We ran SevenNet-0 (machine-learned potential) on the (110) facet of RuFe2Ni [#123] (4.2 Å slab) and found that its specific surface energy is 1.58 J/m^2. When the (100) surface of stishovite (SiO2) [P42/mnm] (10.5 Å film) is calculated with DFT (LDA) (remark: doubtful: it includes the strain energy of another functional's geometry), the specific surface energy is 1.81 J/m^2. Experiment gives SiO2 (phase not stated) a mean surface energy of 0.3 J/m².